Formula, System, Method, Remark, Result
"hydroxylated α-cristobalite SiO₂(101) (single silanols, 4.9 OH/nm²)", "reaction O-SiH3* + NH2 → O-SiH2* + NH3 (hydrogen abstraction by a radical; following O-H* + SiH3(NiPr2) → O-SiH3* + HNiPr2; the grafted Si is bonded to one O of the surface), in-plane supercell area of 1.63 nm²", rev-vdW-DF2//r²SCAN+rVV10, not checked against measurements, "reaction energy from separated reactants to separated products -0.87 eV; reaction energy ΔEr before product desorption, referenced to the separated reactants -1.44 eV; energy cost of releasing the product molecule from the surface into the gas phase 0.57 eV"
CCHCH₂CHCCH₂CH₂CHO* → CCHCH₂CCCH₂CH₂CHO* + H* on Ru(0001), -, rev-vdW-DF2, not checked against measurements, "energy change of the surface reaction, each species adsorbed on its own -0.76 eV"
SiF* → F* + Si* on Mo(110), -, rev-vdW-DF2, not checked against measurements, "energy change of the surface reaction, each species adsorbed on its own 0.21 eV"
reaction TiF* + H* → Ti* + HF* on Si-terminated C49-TiSi2(021) (axes a < c < b), -, r²SCAN+rVV10//rev-vdW-DF2, this method puts whole depositions too far uphill, "energy change of the surface reaction, each species adsorbed on its own 2.56 eV"
"Si(100)-(2×1), with one H on each dimer atom", "etch step (*Ge)2(*GeH)SiH + H(g) → (*Ge)2SiH2 + *GeH• (H• breaking the Si-Ge dimer bond, from the Si side; Ge in place of three of the site's Si neighbours), 1.18 nm² cell", HSE06-D3(BJ)//r²SCAN+rVV10, not checked against measurements, reaction energy ΔEr from the isolated reactants to the product -1.37 eV